Calculated properties

Compound & Symmetry & System & Method & Result \\
\hline
Cu₂GeS₂Te & Imm2 & ε_[010] = -2%, uniaxial & HSE06 & calculated Eg^dir 1.338 eV; energy difference ΔE with respect to the unstrained lattice 2.585 meV per atom; axial stress under uniaxial loading (tensile positive) -1.959 GPa \\
Ba₃Al₃Ge₂SbO₁₄ & P321 & with the lattice vectors of Ba₃Ga₃Ge₂SbO₁₄ & HSE06 & calculated Eg^dir 5.331 eV \\